Computed values

MnP-type FeAs (space group Pnma, no. 62) (+3% (001) biaxial strain, out-of-plane dimension fixed) was studied in PBEsol, where its total magnetic moment per atom equals 0.00 Bohr magnetons per atom.